With r²SCAN, we obtain for an O atom (bonded to 1 In, 1 Ga and 1 Zn; to 1 In, 2 Ga and 1 Zn without the defect; 2.73 Å from the defect) at an O vacancy holding two H (charge 0; as two H on metals; the missing O was bonded to 1 In, 1 Ga and 2 Zn; nearest metals Ga at 1.6 Å, Zn at 1.9 Å, In at 2.5 Å, Zn at 2.7 Å and Zn at 3.4 Å) in amorphous 4:2:3 indium-gallium-zinc oxide (remark: such values missed their lab check; a learned potential made the glass) a quadrupole coupling C_Q of ¹⁷O of 4.48 MHz and a field-gradient asymmetry η of 0.22. With HSE06 on r2SCAN geometries, we obtain for an O atom (bonded to 3 In and 1 Ga; 3.24 Å from the defect) at an O vacancy holding one H (charge -1; as H on metal; the missing O was bonded to 2 In and 1 Ga; nearest metals Ga at 1.8 Å, In at 2.0 Å, In at 2.4 Å, In at 3.4 Å and In at 3.5 Å) in amorphous indium-gallium oxide (2:1 In:Ga) (remark: such values missed their lab check; a learned potential made the glass; it may ionize in a larger cell; metals trap two of the electrons, and in HSE06 such forms are almost never as stable as charge +1; includes a lasting rearrangement of the glass) a quadrupole coupling C_Q of ¹⁷O of 4.34 MHz.